When La2PdPt (Amm2) is calculated with PBEsol, the lowest optical phonon at the zone centre (negative if imaginary) is 63.73 cm⁻¹, the electron-phonon coupling constant λ is 0.400 and the electrons' mean free path at 300 K is 6.607 nm.
When W2MoAl (P42/mmc) is calculated with TM, the density of states within about 0.2 eV of the Fermi level is 0.426 states/eV per atom.